Calculations on FePd6Pt5 in Immm with DFT-r2SCAN yield a N(EF) including spin-orbit coupling of 1.07 per eV per atom.
With DFT-r2SCAN, we obtain for the Y-Ag-Al-Sn compound Y3AgAl3Sn2 in P-62m a N(EF) including spin-orbit coupling of 0.38 per eV per atom.